| Formula | Case | Functional | Remark | Core-level Ge 2p binding-energy shift (relative to the mean line inside the Si0.5Ge0.5 without the defect) [eV] |
|---|---|---|---|---|
| pseudomorphic Si0.5Ge0.5 layer on the Si(001) substrate | Ge atom (bonded to 1 Si at 2.41 Å and 2 Ge at 2.46 to 2.53 Å; 2.0 Å from the defect's centre; 2.0 Å into the Si0.5Ge0.5 from the interface) at a Si vacancy (charge -1; spin moment 1 μB; 0.7 Å into the Si0.5Ge0.5 from the interface) in a stack | HSE06 ΔSCF | atoms' shifts narrowly missed their lab check; one small model of the interface; the mean of any spin-split line | -0.77 |